Computed values

ZrZn2Sn [P4/mmm] / r2SCAN / interband ε2 (0.5 eV) 15 / interband ε2 (0.75 eV) 17 / interband ε2 (1 eV) 14 / interband ε2 (1.25 eV) 12 / interband ε2 (1.5 eV) 14 / interband ε2 (2 eV) 22
Li2Ca3N6 [Pmma] / r2SCAN / interband ε2 (3 eV) 0.53 / interband ε2 (5 eV) 0.93
monoclinic Ca4Pt2In5 [#10] / r2SCAN / interband ε2 (0.5 eV) 89 / interband ε2 (0.75 eV) 47 / interband ε2 (1 eV) 27 / interband ε2 (1.25 eV) 17 / interband ε2 (1.5 eV) 15 / interband ε2 (2 eV) 12
orthorhombic Ca5Pd6Sn [#71] / r2SCAN / interband ε2 (3 eV) 5.9 / interband ε2 (5 eV) 4.8
cubic Sc4IrZn [#216] / r2SCAN / interband ε2 (3 eV) 9.0 / interband ε2 (5 eV) 6.8
HfZn3 [P63/mmc] / r2SCAN / interband ε2 (3 eV) 14 / interband ε2 (5 eV) 9.6
monoclinic PtTe2Se2 [#12] / r2SCAN+rVV10 / interband ε2 (3 eV) 11 / interband ε2 (5 eV) 6.2
orthorhombic CaZn5 [#62] / r2SCAN / interband ε2 (3 eV) 16 / interband ε2 (5 eV) 4.4
hexagonal Sc3PtZn3Si2 [#189] / r2SCAN / interband ε2 (3 eV) 15 / interband ε2 (5 eV) 11
orthorhombic TiIr [#38] / r2SCAN / interband ε2 (3 eV) 25 / interband ε2 (5 eV) 14
orthorhombic ordered Hf0.5Zr0.5Sn2 [#38] / r2SCAN / interband ε2 (0.5 eV) 53 / interband ε2 (0.75 eV) 41 / interband ε2 (1 eV) 31 / interband ε2 (1.25 eV) 31 / interband ε2 (1.5 eV) 29 / interband ε2 (2 eV) 26
CaMg6Zn2 [P4/mmm] / r2SCAN / interband ε2 (3 eV) 3.4 / interband ε2 (5 eV) 1.5
tetragonal ordered CaIn4.5Ga0.5 [#123] / r2SCAN / interband ε2 (3 eV) 6.2 / interband ε2 (5 eV) 2.8
Y2P [Pnma] / r2SCAN / interband ε2 (0.5 eV) 27 / interband ε2 (0.75 eV) 25 / interband ε2 (1 eV) 25 / interband ε2 (1.25 eV) 21 / interband ε2 (1.5 eV) 17 / interband ε2 (2 eV) 11
tetragonal LaZn11 [#141] / r2SCAN / interband ε2 (3 eV) 18 / interband ε2 (5 eV) 5.0
ErAgGe [P-62m] / r2SCAN / interband ε2 (0.5 eV) 15 / interband ε2 (0.75 eV) 12 / interband ε2 (1 eV) 19 / interband ε2 (1.25 eV) 24 / interband ε2 (1.5 eV) 23 / interband ε2 (2 eV) 18